At the r2SCAN, of the electrons alone level, trigonal Ac2O2(CN2) (space group P-3m1, trigonal) shows an optical anisotropy Δn of 0.265 and an index of refraction (n) of 1.926.

At the r2SCAN, of the electrons alone, at long wavelengths level, TaWO5(ClO2) (space group P-1) shows an optical anisotropy Δn of 0.365 and an index of refraction (n) of 2.127.

According to r2SCAN, of the electrons alone, at long wavelengths, rhombohedral Bi3SbTe2Se4 (space group R3m, rhombohedral) has an optical anisotropy Δn of 1.118 and an index of refraction (n) of 4.538.

At the HSE06, of the electrons alone, at long wavelengths level, monoclinic LiIn(CO3)2 (space group C2/c, monoclinic) shows an optical anisotropy Δn of 0.189 and an index of refraction (n) of 1.657.

At the HSE06, of the electrons alone, at long wavelengths level, hexagonal LiBeP (space group P63/mmc, hexagonal) shows an optical anisotropy Δn of 0.048 and an index of refraction (n) of 2.905.

At the r2SCAN, of the electrons alone level, rhombohedral CsPt2Se3 (space group R-3m, rhombohedral) shows an optical anisotropy Δn of 1.142 and an index of refraction (n) of 2.896.

According to r2SCAN, of the electrons alone, at long wavelengths, triclinic Hg2SnBr6 (space group P-1, triclinic) has an optical anisotropy Δn of 0.463 and an index of refraction (n) of 2.337.

At the r2SCAN, of the electrons alone, at long wavelengths level, SrB2C2 (space group I4/mcm) shows an optical anisotropy Δn of 1.093 and an index of refraction (n) of 3.420.

According to r2SCAN, of the electrons alone, at long wavelengths, monoclinic ThSe3 (space group P21/m, monoclinic) has an optical anisotropy Δn of 0.424 and an index of refraction (n) of 2.537.

According to r2SCAN, of the electrons alone, at long wavelengths, rhombohedral RbSnBr3 (space group R3c, rhombohedral) has an optical anisotropy Δn of 0.115 and an index of refraction (n) of 2.046.

According to r2SCAN, of the electrons alone, at long wavelengths, Na2LiAlF6 (space group R3) has an optical anisotropy Δn of 0.003 and an index of refraction (n) of 1.358.

At the r2SCAN, of the electrons alone, at long wavelengths level, orthorhombic Cs3LiAg2Te3 (space group Pmmn, orthorhombic) shows an optical anisotropy Δn of 0.292 and an index of refraction (n) of 2.329.